Calculated properties

Q: What does r²SCAN+rVV10 give for BaPb2O3 [Immm]?
A: The average volume per atom is 18.6 Å^3/atom.

Q: What does LDA give for YNiGa₂Al₄ [P4/mmm, No. 123]?
A: The average volume per atom is 16.6 Å^3/atom.